formula	space group	method	G [GPa]	E [GPa]
orthorhombic Ba4Zn5As4O3	Pmna, orthorhombic	r2SCAN+rVV10	36	90